| Crystal | Space group | System | Method | Average transverse strain [%] |
|---|---|---|---|---|
| ordered Hf₀.₅Ti₀.₅NbCN | P3m1 | uniaxial strain ε = +2% along [112̄0] | DFT-r2SCAN | -0.418 |
| Li2TaNbO6 | R3 | -3% uniaxial strain along [0001] | DFT-PBEsol | 0.884 |
| trigonal Ge₂Sb₂Te₅ | - | uniaxial strain ε = +1% along [11̄00] | rev-vdW-DF2 | -0.292 |
| SrSnBi₂ | I4/mmm | uniaxial strain ε = -1.6% along [110] | DFT-PBEsol | 0.522 |
| Li₂SnF₆ | P3̄1m | uniaxial strain ε = +0.5% along [112̄0] | DFT-PBE | -0.120 |
| Nb₂Co₃Ag | R3̄m | uniaxial strain ε = -1.5% along [11̄00] | DFT-PBE | 0.546 |
| BaY₂Zr | P6̄m2 | uniaxial strain ε = +1% along [11̄00] | DFT-PBEsol | -0.286 |
| kesterite Cu2ZnSnSe4 | I-4 | -2.25% uniaxial strain along [001] | DFT-PBE | 0.864 |
| Zr₂V₃N₅ | R3̄m | uniaxial strain ε = -0.75% along [0001] | DFT-PBE | 0.217 |
| MoSn₂S₆ | R3̄ | uniaxial strain ε = -0.5% along [0001] | rev-vdW-DF2 | 0.066 |
| PtNi₃Al₄ | R3 | uniaxial strain ε = -1% along [0001] | DFT-PBEsol | 0.334 |
| CuGaS₂ | P4/mmm | uniaxial strain ε = -0.8% along [001] | PBE+D3(BJ) | 0.184 |
| ordered Cs₀.₆Rb₀.₄Br₀.₄I₀.₆ | I4/mmm | uniaxial strain ε = +2.4% along [001] | DFT-PBEsol | -0.223 |
| PbGe₇ | P3m1 | uniaxial strain ε = +2% along [0001] | DFT-PBE | -0.345 |
| CoPtNi | P3m1 | uniaxial strain ε = +1.5% along [112̄0] | DFT-PBEsol | -0.435 |
| ordered Ba₀.₅Sr₀.₅HfO₃ | P4/mmm | uniaxial strain ε = +1.2% along [001] | DFT-PBEsol | -0.214 |
| ordered Cd₀.₇₅Hg₀.₂₅S | P3m1 | uniaxial strain ε = -2% along [112̄0] | DFT-r2SCAN | 0.722 |
| CdHgBeTe₃ | P3m1 | uniaxial strain ε = +0.75% along [11̄00] | DFT-PBE | -0.230 |
| hexagonal La₂O₃ | P3̄m1 | uniaxial strain ε = +0.75% along [11̄00] | DFT-PBEsol | -0.314 |
| rhombohedral BaTiO₃ | - | uniaxial strain ε = +1.6% along [0001] | DFT-PBEsol | -0.167 |
| VHfCN | R3m | uniaxial strain ε = -1% along [11̄00] | DFT-PBEsol | 0.244 |
| Sc2O3 | R3m | -1.2% uniaxial strain along [11-20] | DFT-PBEsol | 0.476 |
| ordered KSnAs₀.₅Sb₀.₅ | P3m1 | uniaxial strain ε = -1% along [11̄00] | DFT-PBE | 0.279 |
| 4H-SiC | P63mc | -2% uniaxial strain along [0001] | DFT-PBEsol | 0.203 |